Simulation summary

Calculations on the (010) face of Zr3Hf2ScN6 (space group C2/m) (d_slab = 9.6 Å) with r²SCAN+SOC yield an E_vac − E_F of 2.9 eV. Calculations on the point defect Ta_Mo in a sheet of MgTeMoO6 (1/4 substitution) with r²SCAN yield a VBM depth below vacuum of 7.9 eV. With MACE-MPA-0 (machine-learned potential), we obtain for Ni2CuAl (space group I4/mmm) a bulk modulus of 164 GPa. Calculations on SrAl2S4 (space group Cccm) with vdW-DF2 yield a heat of formation of -1.9 eV/atom. With rev-vdW-DF2, we obtain for the (100) face of RhWNb6 (space group I4/mmm) (d_slab = 9.1 Å) (remark: doubtful: it includes the strain energy of another functional's geometry) a surface formation energy of 2.6 J m⁻². Calculations on the point defect Pd_Mn (next to 6 Al and 6 Mn) in rhombohedral Al8Mn5 (1/10 substitution) with HSE12s yield a density of states N(E) averaged over approximately E_F ± 0.4 eV of 0.356 states/eV per atom, a spin polarization ratio near the Fermi energy of -9.25 %, a net magnetic moment of the simulation cell (spin only) of 36.33 μB and a maximum spin magnetic moment on a single atom of 4.361 μB. With HSE, we obtain for Bi substituting for Ta in L12 TaIr3 (space group Pm-3m) (1 in 8) a density of states N(E) averaged over approximately E_F ± 0.4 eV of 0.239 states/eV per atom. Calculations on Ru3CoRh2Al6 (space group Cmmm) with r²SCAN yield a density of states N(E) averaged over approximately E_F ± 0.4 eV of 0.445 states/eV per atom, a G_VRH of 124.6 GPa, a Young's modulus (Voigt–Reuss–Hill average) of 312.7 GPa, a formation energy referenced to the P4/mmm phases of RuCoAl2 and RuRhAl2 of 7.117 meV per atom, a Poisson's ratio (Hill) of 0.255 and an isotropic aggregate V_P of 6.970 km/s. With DFT-LDA, we obtain for In2Ag3Ca2 (space group C2/m) a density of states N(E) averaged over approximately E_F ± 0.2 eV of 0.531 states/eV per atom. Calculations on CsKNa2Te2 (space group P4mm) with r²SCAN yield a lattice parameter along the a axis of 5.211 Å and a c of 8.441 Å. With r²SCAN, we obtain for a (010) film of Pb3Sn2Se5 (about 9 Å thick ({100} on the underlying cubic axes), with Ge for the outermost Sn) a VBM depth below vacuum of 4.5 eV. Calculations on InMg2SrGe (space group I4mm) with PET-OMat-S (machine-learned potential) yield a G_VRH of 26.12 GPa, a Young's modulus (Voigt–Reuss–Hill average) of 63.90 GPa, an elastic tensor component C11 of 67.79 GPa, an elastic tensor component C12 of 20.92 GPa, an elastic tensor component C13 of 23.77 GPa and an elastic tensor component C33 of 74.30 GPa.